DFT results

[r2SCAN] Li4Ca2MgGe2N6 in C2/m: modulus of rigidity = 82 GPa, Young's modulus of elasticity = 194 GPa
[r2SCAN] CaAl₄O₇ in Pnma: modulus of rigidity = 39 GPa, Young's modulus of elasticity = 90 GPa
[r²SCAN+rVV10] Sr₂TeBr₂ in R3̄m: modulus of rigidity = 10 GPa, Young's modulus of elasticity = 25 GPa
[r2SCAN] Sr₂Cd₆In in P3̄m1: modulus of rigidity = 10 GPa, Young's modulus of elasticity = 27 GPa
[r2SCAN] Sc3HfSi8 in Pmm2: modulus of rigidity = 82 GPa, Young's modulus of elasticity = 194 GPa
[r²SCAN+rVV10] HfRhZn in Pnma: modulus of rigidity = 27 GPa, Young's modulus of elasticity = 76 GPa
[r²SCAN+rVV10] IrSbSe4 in P21/c: modulus of rigidity = 19 GPa, Young's modulus of elasticity = 51 GPa
[r2SCAN] ScAuGe in P6₃mc: modulus of rigidity = 51 GPa, Young's modulus of elasticity = 132 GPa
[r2SCAN] Zr₂Te₃ in R3̄: modulus of rigidity = 36 GPa, Young's modulus of elasticity = 89 GPa
[r2SCAN] AuSb in Fm3̄m: modulus of rigidity = 24 GPa, Young's modulus of elasticity = 66 GPa
[r2SCAN] Y₄NiAu₃ in Pmm2: modulus of rigidity = 25 GPa, Young's modulus of elasticity = 69 GPa
[r2SCAN] Ti₄CoAg in P4/mmm: modulus of rigidity = 65 GPa, Young's modulus of elasticity = 166 GPa